* Ca2CoRu3Si4 (space group P-4m2), (001) surface, no spin: DFT (r2SCAN) surface energy σ 1.21 J m⁻²
* Nb8Re (space group I4/mmm), (110) surface: DFT (r2SCAN) surface energy σ 2.31 J m⁻²
* Tm2O2S (thulium oxysulfide) (space group P-3m1, no. 164), (0001) surface: DFT (r2SCAN) surface energy σ 1.17 J m⁻²
* V3BO6 (space group Pnma, no. 62), (211) surface: DFT (r2SCAN) surface energy σ 1.55 J m⁻²
* CdWN2 (space group P63/mmc), (10-14) surface: DFT (r2SCAN) surface energy σ 1.15 J m⁻²
* ordered Ag2Te0.5Se2.5 (space group I4/m, no. 87), (001) surface: r2SCAN+rVV10 surface energy σ 0.50 J m⁻²
* Li2TeO4 (lithium tellurate) (space group P4122, no. 91), (100) surface: DFT (r2SCAN) (remark: may be polar) surface energy σ 1.15 J m⁻²
* Cu2MgSiTe4 (space group I-42m, no. 121), (001) surface: r2SCAN+rVV10 (remark: may be polar) surface energy σ 1.00 J m⁻²